crystal & symmetry & case & method & shortest Pd–Se bond length, q = +1 [Å] & shortest Pd–Se bond length, q = 0 [Å] \\
\hline
cristobalite-like GeSe$_{2}$ & I$\bar{4}$2d & Pd$_{\mathrm{i}}$ defect & DD-RSH-CAM & 2.55 & 2.37 \\